DFT results

1. In8N3As5 (No. 25), substitutional Se on the As site (Se(As)) (site 1 of 3), sublattice concentration 1/10: PET-MAD-S 1.6 (machine-learned potential) energy of substitution -0.91 eV
2. Ca2PdAu3In2 (No. 156), substitutional Na on the Ca site (Na(Ca)) (14-fold site), sublattice concentration 1/8: MS-B86bl (remark: doubtful: it includes the strain energy of another functional's geometry) energy of substitution 1.53 eV
3. Sn2Si6C7Ge (No. 8), substitutional N on the C site (N(C)) (site 2 of 7), sublattice concentration 1/14: rev-vdW-DF2 (remark: doubtful: it includes the strain energy of another functional's geometry) energy of substitution -0.33 eV
4. Hf3Co2Au3 (No. 189), substitutional Pt on the Au site (Pt(Au)), sublattice concentration 1/9: MACE-MPA-0 (machine-learned potential) energy of substitution -0.90 eV
5. CdHg3Zn2S6 (P3m1), B substituting for Zn (site 2 of 2), 1 in 6: r2SCAN+D4 (remark: doubtful) energy of substitution 3.27 eV
6. NiAl2O4 (No. 141), substitutional W on the Ni site (W(Ni)), sublattice concentration 1/4: DFT-r2SCAN (remark: doubtful: it includes the strain energy of another functional's geometry) energy of substitution 1.73 eV
7. ε-InSe, substitutional Zn on the In site (Zn(In)) (site 2 of 2), sublattice concentration 1/16: PET-OMat-S+D3(BJ) (machine-learned potential) energy of substitution 0.40 eV
8. MgAl2O4 (No. 63), substitutional As on the O site (As(O)) (next to 4 Al), sublattice concentration 1/40: DFT-PBEsol energy of substitution 10.52 eV
9. SrLaRh5As2 (No. 123), substitutional Gd on the La site (Gd(La)), sublattice concentration 1/4: DFT-PBEsol energy of substitution -0.36 eV
10. BaAgTeF (No. 129), substitutional Li on the Ag site (Li(Ag)), sublattice concentration 1/8: DFT-r2SCAN energy of substitution -1.64 eV
11. Ni3In7 (No. 229), substitutional Pb on the In site (Pb(In)) (4-fold site), sublattice concentration 1/28: DFT-HSE06 energy of substitution 0.37 eV
12. Ni3Sb2As2 (No. 14), substitutional Co on the Ni site (Co(Ni)) (8-fold site), sublattice concentration 1/12: DFT-PBEsol energy of substitution 0.10 eV
13. V2TiMoS8 (No. 25), substitutional Pb on the vanadium site (Pb(V)) (site 2 of 2), sublattice concentration 1/4: r2SCAN+D3(BJ) energy of substitution 5.60 eV
14. PbO2 (Pnma), Nb substituting for Pb, 1 in 8: DFT-r2SCAN energy of substitution -7.16 eV
15. CaMgTi2O6 (No. 146), substitutional Ga on the Mg site (Ga(Mg)), sublattice concentration 1/4: r2SCAN+D3(BJ)-ATM energy of substitution 3.75 eV
16. tetragonal InTe (I4/mcm), Sn substituting for In (4-fold site), 1 in 16: DFT-r2SCAN (remark: doubtful) energy of substitution 1.10 eV